formula & system & functional & remark & result \\
\hline
bare β-Si3N4(0001) & Cl atom (bonded to Si) of intact adsorbed SiCl4, coverage 0.67 per nm² & HSE06 ΔSCF on r²SCAN+rVV10 geometries & not checked against measurements; the surface is metastable, as it has a lower form; at best metastable, as a reacted form is lower; less sure, as electrons probably drifted into a level that the hole pulls down & Cl 2p3/2 binding energy shift relative to Cl bonded to Si in gas-phase SiCl4 -0.80 eV \\
0.25 ML O(fcc)/Ir(111)-(2×2) & Cl atom (bonded to B, and to Ir of the surface; one of 2 alike) of intact adsorbed BCl3, at a coverage of 0.98/nm² & r²SCAN ΔSCF on r²SCAN+rVV10 geometries & not checked against measurements; partly dissociated, with a bond stretched by over 18%; a bond of the surface opens & Cl 2p3/2 binding energy shift relative to Cl bonded to B in gas-phase BCl3 (work function of the adsorbate-free surface added) -3.09 eV; initial-state contribution to the Cl 2p3/2 core-level shift relative to Cl bonded to B in gas-phase BCl3, with the work function of the adsorbate-free surface added 0.22 eV; screening term in ΔE_B(Cl 2p3/2) relative to B-bound Cl in BCl3(g), with the adsorbate-free work function φ added to the Fermi-referenced E_B -3.31 eV \\
(2×2)-O_hcp/Ru(0001) at θ_O = 0.25 & Cl atom (bonded to Ru of the surface; one of 3 alike) of reacted SnCl4 (split into Cl3Sn (on O and Ru) and Cl (on Ru)), at a coverage of 0.99/nm² & RPBE ΔSCF on r²SCAN+rVV10 geometries & not checked against measurements; other products may be lower & Cl 2p3/2 binding energy shift relative to Cl bonded to Sn in gas-phase SnCl4 (work function of the adsorbate-free surface added) -3.14 eV \\
Mo(110), with half a layer of O in threefold hollows (2×1) & Cl atom (bonded to 3 Mo of the surface) of reacted MoCl5 (split into Cl4Mo (on Mo and O) and Cl (on Mo)), coverage 0.89 per nm² & PBEsol ΔSCF on r²SCAN+rVV10 geometries & not checked against measurements; other products may be lower & Cl 2p3/2 binding energy shift relative to Cl bonded to H in gas-phase HCl (work function of the adsorbate-free surface added) -3.24 eV \\
α-cristobalite SiO2(101) with 4.9 Q³ silanols/nm² & Cl atom (in Cl2H2NSi; bonded to Si; one of 2 alike) of the adsorbed product of the step O-SiCl3* + NH3 → O-SiCl2(NH2)* + HCl (earlier: SiCl4 binds at O-H and loses Cl as HCl), at a coverage of 0.61/nm² & r²SCAN ΔSCF on r²SCAN+rVV10 geometries & not checked against measurements; the product may have lower forms & Cl 2p3/2 binding energy shift relative to Cl bonded to Si in gas-phase SiCl4 -0.86 eV; Cl 2p3/2 CLS in the initial-state approximation, relative to Cl bonded to Si in isolated SiCl4 molecules -0.27 eV; screening contribution to the Cl 2p3/2 binding energy shift with respect to Cl bound to Si in gaseous SiCl4 -0.59 eV \\
bare Cu(111) surface & Cl atom (in ClSn; bonded to Sn, and to 2 Cu of the surface) of reacted SnCl4 (split into Cl2Sn (on Cu) and 2 × Cl (on Cu)), at a coverage of 1.14/nm² & PBEsol ΔSCF on r²SCAN+rVV10 geometries & not checked against measurements; other products may be lower & Cl 2p3/2 binding energy shift relative to Cl bonded to Sn in gas-phase SnCl4 (work function of the adsorbate-free surface added) -2.99 eV \\
amorphous InGaZnO4 with 6.9 OH groups/nm² & Cl atom (bonded to Zr; accepting an H bond from O; Cl-Zr 2.44 Å) of intact adsorbed ZrCl4, at a coverage of 0.86/nm² & HSE06 ΔSCF on r²SCAN+rVV10 geometries & not checked against measurements; one small patch, and a learned potential made the glass; the surface is metastable, as it has a lower form; a bond of the surface opens & Cl 2p3/2 binding energy shift relative to Cl bonded to Zr in gas-phase ZrCl4 -3.59 eV \\
bare Si(100), with buckled dimers (p(2×2)) & Cl atom (bonded to Si of the surface) of reacted SiMe2Cl2 (split into C2H6ClSi (on Si) and Cl (on Si)), coverage 0.85 per nm² & HSE06 ΔSCF on r²SCAN+rVV10 geometries & not checked against measurements; other products may be lower & core-level Cl 2p3/2 binding-energy shift (relative to Cl bonded to Si in gaseous SiMe2Cl2) -1.76 eV \\
TiN(111), with a full layer of NH in the places of the next N & Cl atom (in Cl3Ti; bonded to Ti; accepting an H bond from N; Cl-Ti 2.43 Å) of the adsorbed product of the step N-H* + TiCl4 → N-TiCl3* + HCl, coverage 1.08 per nm² & r²SCAN ΔSCF on r²SCAN+rVV10 geometries & not checked against measurements; an idealized termination; the product may have lower forms & Cl 2p3/2 binding energy shift relative to Cl bonded to Ti in gas-phase TiCl4 (work function of the adsorbate-free surface added) -6.06 eV; initial-state contribution to the Cl 2p3/2 core-level shift relative to Cl bonded to Ti in gas-phase TiCl4, with the work function of the adsorbate-free surface added -4.21 eV; screening term in ΔE_B(Cl 2p3/2) relative to Ti-bound Cl in TiCl4(g), with the adsorbate-free work function φ added to the Fermi-referenced E_B -1.85 eV \\
bare Al(111) surface & Cl atom (in Cl4Mo; bonded to Mo, and to Al of the surface; one of 2 alike) of the adsorbed product of the step MoCl5 → MoCl4* + Cl*, at a coverage of 0.91/nm² & RPBE ΔSCF on r²SCAN+rVV10 geometries & not checked against measurements; the product may have lower forms & Cl 2p3/2 binding energy shift relative to Cl bonded to H in gas-phase HCl (work function of the adsorbate-free surface added) -4.48 eV \\
bare, unpassivated NiSi(010) (space group No. 62, Pnma setting, b shortest) & Cl atom (bonded to Si of the surface; one of 2 alike) of reacted Cl2 (split into 2 × Cl (on Si)), at a coverage of 0.89/nm² & RPBE ΔSCF on r²SCAN+rVV10 geometries & not checked against measurements; the thin slab distorts; the surface is metastable, as it has a lower form; other products may be lower & shift in the chlorine 2p3/2 binding energy with respect to chlorine bonded to chlorine in gaseous Cl2, once the adsorbate-free surface's work function is added -4.67 eV \\
bare NiAl(110) & Cl atom (bonded to Ni and 2 Al of the surface; one of 2 alike) of reacted Cl2 (split into 2 × Cl (on Al and Ni)), coverage 1.08 per nm² & RPBE ΔSCF on r²SCAN+rVV10 geometries & not checked against measurements; other products may be lower & shift in the chlorine 2p3/2 binding energy with respect to chlorine bonded to chlorine in gaseous Cl2, once the adsorbate-free surface's work function is added -4.44 eV \\
bare W(110) surface & Cl atom (bonded to 3 W of the surface; one of 2 alike) of the adsorbed product of the step MoO2Cl* → MoO2* + Cl* (earlier: MoO2Cl2 dissociates at its bond to Cl), at a coverage of 0.88/nm² & r²SCAN ΔSCF on r²SCAN+rVV10 geometries & not checked against measurements; the product may have lower forms & Cl 2p3/2 binding energy shift relative to Cl bonded to Mo in gas-phase MoO2Cl2 (work function of the adsorbate-free surface added) -2.00 eV; initial-state contribution to the Cl 2p3/2 core-level shift relative to Cl bonded to Mo in gas-phase MoO2Cl2, with the work function of the adsorbate-free surface added 0.86 eV; screening term in ΔE_B(Cl 2p3/2) relative to Mo-bound Cl in MoO2Cl2(g), with the adsorbate-free work function φ added to the Fermi-referenced E_B -2.86 eV \\
OH-terminated m-HfO2(-111) (terminal OH: 2.3 nm⁻², bridging OH: 2.3 nm⁻²) & Cl atom (bonded to Hf of the surface; accepting an H bond from O) of reacted SiH3Cl (split into SiH3 (on Hf and O) and Cl (on Hf)), at a coverage of 0.76/nm² & HSE06 ΔSCF on r²SCAN+rVV10 geometries & not checked against measurements; other products may be lower & Cl 2p3/2 binding energy shift relative to Cl bonded to Si in gas-phase SiH3Cl -3.46 eV \\
clean AlN(10-10) & Cl atom (in Cl3Si; bonded to Si, and to Al of the surface) of reacted SiCl4 (split into Cl3Si (on Al and N) and Cl (on Al)), at a coverage of 1.08/nm² & r²SCAN ΔSCF on r²SCAN+rVV10 geometries & not checked against measurements; other products may be lower & Cl 2p3/2 binding energy shift relative to Cl bonded to Si in gas-phase SiCl4 -1.22 eV; Cl 2p3/2 CLS in the initial-state approximation, relative to Cl bonded to Si in isolated SiCl4 molecules 0.30 eV; screening contribution to the Cl 2p3/2 binding energy shift with respect to Cl bound to Si in gaseous SiCl4 -1.52 eV \\
clean monoclinic ZrO2(-111) slab & Cl atom (bonded to 2 Zr of the surface) of reacted Si2Cl6 (split into Cl4Si2 (on O and Zr) and 2 × Cl (on Zr)), at a coverage of 0.75/nm² & r²SCAN ΔSCF on r²SCAN+rVV10 geometries & not checked against measurements; other products may be lower & Cl 2p3/2 binding energy shift relative to Cl bonded to Si in gas-phase Si2Cl6 -3.20 eV; Cl 2p3/2 CLS in the initial-state approximation, relative to Cl bonded to Si in isolated Si2Cl6 molecules -1.66 eV; screening contribution to the Cl 2p3/2 binding energy shift with respect to Cl bound to Si in gaseous Si2Cl6 -1.54 eV \\
bare a-Al2O3 & Cl atom (bonded to Hf; Cl-Hf 2.35 Å) of intact adsorbed HfCl4, at a coverage of 0.90/nm² & PBEsol ΔSCF on r²SCAN+rVV10 geometries & not checked against measurements; one small patch, and a learned potential made the glass; at best metastable, as a reacted form is lower & Cl 2p3/2 binding energy shift relative to Cl bonded to Hf in gas-phase HfCl4 -2.01 eV \\
p(2×2) asymmetric-dimer reconstruction of clean Ge(100) & Cl atom (bonded to Ge of the surface) of the adsorbed product of the step HfCl4 → HfCl3* + Cl*, at a coverage of 0.78/nm² & HSE06 ΔSCF on r²SCAN+rVV10 geometries & not checked against measurements; the product may have lower forms & Cl 2p3/2 binding energy shift relative to Cl bonded to Hf in gas-phase HfCl4 -3.27 eV \\
Si-terminated bare CoSi2(111) surface (outermost trilayer Si-Co-Si) & Cl atom (bonded to Si and Co of the surface) of reacted SiH3Cl (split into SiH3 (on Co and Si) and Cl (on Co and Si)), at a coverage of 0.91/nm² & RPBE ΔSCF on r²SCAN+rVV10 geometries & not checked against measurements; other products may be lower & Cl 2p3/2 binding energy shift relative to Cl bonded to Si in gas-phase SiH3Cl (work function of the adsorbate-free surface added) -2.33 eV \\
bare TiSi2 (001) substrate (C54 phase) & Cl atom (bonded to Ti and Si of the surface) of reacted Si2Cl6 (split into Cl2Si2 (on Si and Ti), 3 × Cl (on Ti) and Cl (on Si and Ti)), at a coverage of 0.64/nm² & RPBE ΔSCF on r²SCAN+rVV10 geometries & not checked against measurements; the thin slab distorts; the surface is metastable, as it has a lower form; other products may be lower & Cl 2p3/2 binding energy shift relative to Cl bonded to Si in gas-phase Si2Cl6 (work function of the adsorbate-free surface added) -4.33 eV \\
bare Rh(111) surface & Cl atom (bonded to 3 Rh of the surface) of adsorbed atomic Cl, at a coverage of 1.01/nm² & PBEsol ΔSCF on r²SCAN+rVV10 geometries & not checked against measurements & Cl 2p3/2 binding energy shift relative to Cl bonded to H in gas-phase HCl (work function of the adsorbate-free surface added) -3.32 eV \\
bare Co(0001) surface & Cl atom (bonded to 3 Co of the surface) of reacted MoCl5 (split into Cl4Mo (on Co) and Cl (on Co)), at a coverage of 1.19/nm² & r²SCAN ΔSCF on r²SCAN+rVV10 geometries & not checked against measurements; other products may be lower & Cl 2p3/2 binding energy shift relative to Cl bonded to H in gas-phase HCl (work function of the adsorbate-free surface added) -3.88 eV; initial-state contribution to the Cl 2p3/2 core-level shift relative to Cl bonded to H in gas-phase HCl, with the work function of the adsorbate-free surface added 0.50 eV; screening term in ΔE_B(Cl 2p3/2) relative to H-bound Cl in HCl(g), with the adsorbate-free work function φ added to the Fermi-referenced E_B -4.38 eV \\
bixbyite (Ia-3) Y2O3 with a hydroxylated (111) face carrying bridging OH at an areal density of 3.1 nm⁻² & Cl atom (in Cl3Hf; bonded to Hf, and to Y of the surface; accepting an H bond from O) of the adsorbed product of the step O-H* + HfCl4 → O-HfCl3* + HCl, at a coverage of 0.52/nm² & r²SCAN ΔSCF on r²SCAN+rVV10 geometries & not checked against measurements; the product may have lower forms & Cl 2p3/2 binding energy shift relative to Cl bonded to Hf in gas-phase HfCl4 -3.97 eV; Cl 2p3/2 CLS in the initial-state approximation, relative to Cl bonded to Hf in isolated HfCl4 molecules -2.94 eV; screening contribution to the Cl 2p3/2 binding energy shift with respect to Cl bound to Hf in gaseous HfCl4 -1.03 eV \\